Task: estimate the HSE06-D3//r2SCAN+rVV10 result for SiH3(NMe2) adsorbed on GaAs(100)-(2×2), ending in As dimers with one H each (molecularly adsorbed at 0.78 per nm²) (remark: not checked against measurements).
Answer: E_slab+ads − E_slab − E_ads,free -0.63 eV

Q: What does HSE06 ΔSCF on r2SCAN+rVV10 geometries give for a C atom (in a molecule with no bond to the surface; bonded to H, C and N; 0.2 Å above the adsorbate-free surface's top heavy atom) of intact adsorbed imidazole on α-cristobalite SiO2(101) surface with 2.4 OSi(CH3)3 and 2.4 OH groups per nm² (surface coverage 0.61 nm⁻²) (remark: not checked against measurements; one of several forms of this termination)?
A: The core-level C 1s binding-energy shift (relative to C bonded to H, C and N in gaseous imidazole, 1.37 and 1.37 Å from its heavy neighbours) is -0.45 eV.

Q: What does r2SCAN on HSE06 geometries give for C on N's site next to a vacancy of N in h-BN (space group P63/mmc) (at the measured lattice, charge +1, spin 1/2, about Cs symmetry)?
A: The total spin population on the B atoms is 0.10 electrons, the total spin population on the C atoms is 0.57 electrons and the total spin population on the N atoms is 0.32 electrons.

Task: estimate the rev-vdW-DF2 result for the band of the antisymmetric Al-F stretch of F bonded to two Al (mixed with the Al-F stretch of F bonded to two Al; the higher in wavenumber of 2 such; 2 modes per cell) on fluorinated α-Al2O3(0001), with 15.3 bridging F per nm² (1.4 nm² supercell).
Answer: average length of the stretching bonds 1.830 Å

Task: estimate the rev-vdW-DF2 result for inward diffusion of P at the Pd(111) surface (1.7 P atoms/nm², from its most stable site up to 2.15 Å deep to that 2.15 to 4.3 Å deep) (remark: not checked against measurements).
Answer: overall energy barrier without zero-point correction 3.26 eV, ΔZPE‡ 0 eV and pre-exponential factor at 300 °C 4.9e+12 s⁻¹

Task: estimate the PBEsol result for Sc located at the Σ7 (321)[-111] symmetrical tilt grain boundary in body-centred cubic Mo (areal solute density 1/0.93 nm⁻²) (remark: only its sign in r2SCAN was checked against measurements).
Answer: free-surface minus interface segregation energy per solute atom (Rice-Wang, negative = embrittling), with the solute at its as-cleaved surface site -0.31 eV

Task: estimate the ωB97X-D3(BJ) result for the transition state of the gas-phase ligand exchange MoO2(acac)2 + SiH3N(CH3)2 → MoO2(N(CH3)2)(acac) + SiH3OC(CH3)(CHC(CH3)(O)) (singlet path, step 1 of 2; acac: acetylacetonate).
Answer: magnitude of the imaginary wavenumber 81 cm⁻¹ and Hirshfeld charge of the first reactant fragment 0.00 e

Task: estimate the HSE06 on r2SCAN geometries result for one additional Ag atom in an amorphous SiO2 network carrying one OH group per six Si atoms (mean of per-cell minimum-energy sites) (remark: not checked against measurements; the glass is a bond-switching model).
Answer: trap level Et − Ev (+/−) 5.23 eV